Simulation summary

* antimony telluride, Sb recoil, quintuple-layer tetradymite, 6 bonded Te, 140 atoms at 0 K with the r2SCAN+rVV10 lattice, PKA direction roughly 3° from [11$\bar{2}$0], 43° from pointing at a bonded neighbour, its line passing 0.2 Å from the Sb atom 4.3 Å ahead, a single 7.57 eV recoil event: r2SCAN molecular dynamics kinetic energy of the struck atom (at 79.7 fs) 0.43 eV, kinetic energy of the struck atom (at 115.28 fs) 0.26 eV, kinetic energy of the struck atom (at 175.28 fs) 0.25 eV, kinetic energy of the struck atom (at 257.78 fs) 0.07 eV, kinetic energy of the struck atom (at 385.28 fs) 0.23 eV, kinetic energy of the struck atom (at 572.78 fs) 0.07 eV
* beta-silicon nitride (P6$_{3}$/m), Ti$_{\mathrm{Si}}$–Si$_{\mathrm{N}}$ center, lowest formation energy configuration for each q: DD-r2SCAN (remark: the spin is unsure; its two charges lie on unlike sites or axes; not checked against measurements) transition level above valence band (+2/+1) 2.82 eV, pressure coefficient of the transition level's height above the valence band (+2/+1) 91 meV/GPa, pressure coefficient of the transition level's depth below the conduction band (+2/+1) -77 meV/GPa
* polar orthorhombic (Pca21) HfO2 with Sc on 6.25% of the cation sites and H on 3.12% of the anion sites, stress-free, one quasi-random Hf30Sc2O62H2 cell, uniform polarization reversal with the polar and spacer layers swapping roles: DFT (PBEsol) (remark: not checked against measurements) energy of the reversed state relative to the start, with the dopants left in place 18.3 meV per formula unit, spontaneous polarization (half the charge switched along c) 52.7 μC/cm²
* H/Si$_{0.5}$Ge$_{0.5}$(100)-(2×1) at a coverage of one H on each dimer atom, etch step (*GeH)(*Si)2SiH + Cl2(g) → (*GeH)(*Si)SiHCl + *SiCl (Cl2 breaking the Si-Si back bond), reacting Si initially bonded to H (1.49 Å), Si (2.35 Å), Si (2.36 Å) and Ge (2.46 Å), breaking the 2.36 Å bond, cell area 1.22 nm²: r2SCAN+rVV10 (remark: its k-points omit Γ, so the gap may be too wide; one random arrangement of the alloy) theoretical gap of the thin slab with its surface states (before the step) 1.68 eV, theoretical gap of the thin slab with its surface states (after the step, with any gaseous product gone) 1.73 eV
* wurtzite-phase AlN(0001) layer between two platinum (111) contacts held at the same potential, 8 cation planes thick, fcc Pt strained to fit the film, single domain, with 1/3 O added for each outermost cation at its top interface, polarized away from the top interface, at the interface that the polarization points toward: r2SCAN+rVV10 (remark: not checked against measurements; an electrode reconstructed; an interface reacted) distance from the film's outermost cations to the electrode's first plane 2.38 Å, buckling of the electrode's first plane 0.13 Å, Bader charge of the nearer half of the electrode -6.87 e/nm², mean Bader charge of the film's outermost N -2.36 e, greatest height of the film's N beyond its outermost cations -0.59 Å
* amorphous In-Zn oxide (In:Zn = 1:5), O atom (bonded to 1 In and 3 Zn; 3.81 Å from the defect) at interstitial H (charge -1; as H on metal; nearest metals Zn at 1.6 Å, Zn at 1.6 Å, Zn at 2.6 Å, Zn at 2.7 Å and Zn at 2.9 Å): DFT (r2SCAN) (remark: such values missed their lab check; a learned potential made the glass; the structure isn't a minimum in HSE06; usually not the lowest form at this charge; includes a lasting rearrangement of the glass) quadrupole coupling C_Q of ¹⁷O -1.64 MHz, field-gradient asymmetry η 0.69
* Mo(110), with half a layer of O in threefold hollows (2×1), Cl atom (bonded to Mo, and to 2 Mo of the surface) of intact adsorbed MoOCl4, coverage 0.89 per nm²: r2SCAN on r2SCAN+rVV10 geometries (remark: partly dissociated, with a bond stretched by over 18%; at best metastable, as a reacted form is lower) Bader charge of Cl (ground state) -0.56 e, Bader charge of Cl (with the core hole, counting its charge) -0.04 e, adsorbate's gain of Bader electrons with the core hole (which overstates the charge transfer) 0.59
* HfZrO4 (Pc), La on Hf's site next to W on Hf's site, polar orthorhombic phase, Hf and Zr in alternate (001) planes, charge +1: DFT (r2SCAN) (remark: such values missed their lab check) initial-state O 1s binding-energy shift from the perfect crystal (one atom 4.1 Å from the defect's centre) -0.02 eV, initial-state O 1s binding-energy shift from the perfect crystal (one atom 5.2 Å from the defect's centre) 0.23 eV